DFT results

We ran r²SCAN on Mo5Os4Ir15 in C2/m and found that its heat of formation is -0.3 eV atom⁻¹.

When In3GaBi4 in P-43m is calculated with RPBE (remark: on (100)), the Cdl (RPBE) is 17.6 μF/cm² and the PZC (RPBE) is -0.75 V.

We ran r2SCAN+rVV10 on the (100) surface of HgZnSi2As4 in I-4 and found that its ionisation energy is 5.1 eV.

When the (10-12) surface of Ti3Mo2GeC4 in P63/mmc is calculated with PBEsol, the electron work function is 4.0 eV.

When Pr₃SbSe₃ in R3c, no. 161 is calculated with r²SCAN (remark: 4f levels left out), the calculated minimum direct band gap is 0.74 eV and the calculated Eg (with SOC) is 0.66 eV.

When DyY₃S₆ (dysprosium yttrium sulfide) in P2₁/m, no. 11 is calculated with the study of doping limits (r2SCAN+rVV10, against HSE06's band edges), the n-type doping limit below the CBM is -1.30 eV and the Fermi-level limit for hole doping, measured upward from the top of the valence band is 0.05 eV.

When MoB₂O₆ in P1̄, no. 2 is calculated with r²SCAN, the heat of formation is -2.2 eV atom⁻¹.

When ZnCoS₂ (zinc cobalt sulfide) in I4̄2d, no. 122 is calculated with r2SCAN+rVV10, the calculated band gap is 1.3 eV.